Simulation summary

| formula | symmetry | case | theory | remark | result |
|---|---|---|---|---|---|
| Li₂MgTiO₄ | I4̄m2 | neutral native Li interstitial, pure-element reservoirs, 40-atom supercell | PBEsol | - | formation enthalpy 0.32 eV |
| Ni₅Ge | Cmme | (110) surface, slab thickness = 6.0 Å | HSEsol | - | net magnetization 0.66 μB per atom |
| MgMnAu₂ | Fm3̄m | (110) surface, slab thickness = 6.8 Å | HSE06 | - | net magnetization 1.18 μB per atom |
| Zn₆SeTe₅ | Pmm2 | Zn-site Al (site 1 of 4), 1 out of 12 | HSE06 | - | calculated maximum gap around the Fermi energy 1.608 eV; calculated electronic gap between occupied and empty levels 0.000 eV |
| HfZrTaS₆ | P3m1 | Ta-site Nb, 1 out of 4 | r²SCAN+rVV10 | - | density of states N(E) averaged over approximately E_F ± 0.4 eV 0.267 states/eV per atom |
| Si₂PN | P2/m | - | r²SCAN0 | - | median optical excitation energy 6.367 eV |
| Zr₃SnO₈ | I4̄2m | - | PBEsol | doubtful: the cell and its end members may not have kept one structure | energy relative to the composition-weighted average of ZrO₂ and SnO₂ in their P42/nmc forms -7.970 meV/atom |
| ordered GaP₀.₁₂₅As₀.₅Sb₀.₃₇₅ | R3m | neutral P-on-Sb antisite (site 1 of 3), 48-atom host supercell | HSE06 | - | calculated electronic gap between occupied and empty levels 0.088 eV |